At the r²SCAN level, an O atom (bonded to 1 In, 1 Ga and 2 Zn at 1.97 to 2.16 Å) in am-InGaZnO<sub>4</sub> (pristine structure from quench run 7) (remark: such values missed their lab check; a learned potential made the glass) shows a quadrupole coupling C_Q of ¹⁷O of -1.91 MHz and a field-gradient asymmetry η of 0.64.